First-principles data

[HSE06] Y3FeAg (P21/m) (remark: doubtful: it includes the strain energy of another functional's geometry): ΔEf = 0.16 eV/atom
[r²SCAN] cubic Mg₄Zr₄Pd₃AuIn₄ (P4̄3m): ΔEf = -0.45 eV/atom
[AM05] monoclinic Ag₄PdSn (C2) (remark: doubtful: it includes the strain energy of another functional's geometry): ΔEf = -0.11 eV/atom
[r²SCAN] monoclinic Ga₄AlIn₃As₆Sb₂ (Cm): ΔEf = -0.35 eV/atom
[PET-OMat-S (machine-learned potential)] monoclinic CsAuTeSe₂ (C2/c): ΔEf = -0.51 eV/atom
[r²SCAN] hexagonal HfCo₂Ga (P6₃/mmc): ΔEf = -0.27 eV/atom
[LDA] InSbTe3 (P2/m) (remark: doubtful: it includes the strain energy of another functional's geometry): ΔEf = -0.16 eV/atom
[rev-vdW-DF2] tetragonal SrRhAuGa₂ (P4/nmm) (remark: doubtful: it includes the strain energy of another functional's geometry): ΔEf = -0.64 eV/atom
[PET-OMAD-S (machine-learned potential)] Ti3Mo5 (Im-3m): ΔEf = -0.09 eV/atom
[r²SCAN] tetragonal Zr₂FePtAs₂ (I4̄2d): ΔEf = -0.88 eV/atom
[r2SCAN+D3(BJ)+SOC] SrMgPt2Sn (I-4m2): ΔEf = -0.84 eV/atom
[PBEsol] tetragonal CaCoNiGe₂ (I4̄m2): ΔEf = -0.54 eV/atom